DFT results

formula  space group  system  theory  remark  formation energy [eV]
VRuAg2  No. 129  neutral antisite vanadium on the Ru sublattice, relative to the pure elements, supercell of 32 atoms  DFT (PBEsol)  -  0.62
LiAgAl2Se4  No. 82  neutral Al vacancy (V(Al)) (site 2 of 2), relative to the pure elements, supercell of 32 atoms  MS0  doubtful: it includes the strain energy of another functional's geometry  5.31
Y8CoIn3  No. 186  neutral Y vacancy (V(Y)) (site 4 of 4), relative to the pure elements, supercell of 24 atoms  DFT (r2SCAN)  -  2.31
Ru5Pt3  No. 35  neutral Pt vacancy (V(Pt)) (site 2 of 2), 32-site supercell, μ_Ru at the Ru-rich limit  SOGGA  doubtful: it includes the strain energy of another functional's geometry  2.50
Sc4Al3N7  Cm  neutral Sc vacancy (site 2 of 4), 42-atom cell, from the pure elements  optB88-vdW  doubtful: it includes the strain energy of another functional's geometry  8.68
BaMo6Te8  No. 148  neutral antisite Mo on the Te sublattice (Mo(Te)) (3-fold site), relative to the pure elements, supercell of 30 atoms  r2SCAN+SOC  doubtful: it includes the strain energy of another functional's geometry  3.83
Rb3PtO4  I4/mmm  neutral Rb vacancy (4-fold site), 32-atom cell, from the pure elements  BEEF-vdW  doubtful: it includes the strain energy of another functional's geometry  2.59
LaRhAl4Si2  P4/mmm  neutral C interstitial, 32-atom cell, from the pure elements  hybrid DFT (HSE06)  doubtful: it includes the strain energy of another functional's geometry  2.21
Ti2VRuO6  No. 146  neutral antisite Ti on the Ru sublattice (Ti(Ru)), relative to the pure elements, supercell of 40 atoms  DFT (PBEsol)  doubtful  -5.28
BaCa2Br6  P-31m  neutral Br vacancy, 27-atom cell, from the pure elements  MACE-MPA-0 (machine-learned potential)  -  3.31
BaCu2Si  No. 166  neutral Si vacancy (V(Si)), relative to the pure elements, supercell of 32 atoms  DFT (r2SCAN)  -  2.66
Fe2Al3  I4/mmm  neutral Al-on-Fe antisite, 25-atom cell, Fe-rich  DFT (PBEsol)  -  1.66
Nb2WCo9  R3m  neutral Nb vacancy (site 2 of 2), 36-atom cell, from the pure elements  DFT (r2SCAN)  -  2.21
Ti2CF2  No. 164  neutral F self-interstitial (F(i)), relative to the pure elements, supercell of 35 atoms  DFT (LDA)  doubtful: it includes the strain energy of another functional's geometry  -2.56
Ba3GaO5  No. 140  neutral Ba vacancy (V(Ba)) (8-fold site), relative to the pure elements, supercell of 36 atoms  MACE-MPA-0 (machine-learned potential)  -  7.88
K4NaAt5  R-3m  neutral At vacancy (site 2 of 3), 30-atom cell, from the pure elements  DFT (PBEsol)  -  3.18
ZrPtSe2Te2  No. 156  neutral Se vacancy (V(Se)) (site 3 of 4), relative to the pure elements, supercell of 36 atoms  rVV10  -  3.01
YInSe3  No. 148  neutral In self-interstitial (In(i)), relative to the pure elements, supercell of 30 atoms  DFT (LDA)  doubtful: it includes the strain energy of another functional's geometry  0.44
Rb2SrCaAs2  No. 115  neutral Sr vacancy (V(Sr)), relative to the pure elements, supercell of 24 atoms  r2SCAN+rVV10  -  4.39
ZrTa2MoS8  No. 25  neutral S vacancy (V(S)) (next to 1 Ta and 2 Zr), relative to the pure elements, supercell of 24 atoms  PET-OMat-S (machine-learned potential)  doubtful: it includes the strain energy of another functional's geometry  2.22
Y8Sn5Bi  No. 82  neutral interstitial H (H(i)), relative to the pure elements, supercell of 28 atoms  DFT (r2SCAN)  -  -0.37
Sr2AuAl7  No. 99  neutral Au self-interstitial (Au(i)), relative to the pure elements, supercell of 40 atoms  OFR2  doubtful: it includes the strain energy of another functional's geometry  1.02
Ti2AlSn  No. 123  neutral interstitial C (C(i)), relative to the pure elements, supercell of 32 atoms  PET-OMat-S (machine-learned potential)  -  -0.49
TiAl2  No. 194  neutral Al vacancy (V(Al)) (site 2 of 2), 36-site supercell, μ_Ti at the Ti-rich limit  MS-PBEl  doubtful: it includes the strain energy of another functional's geometry  0.29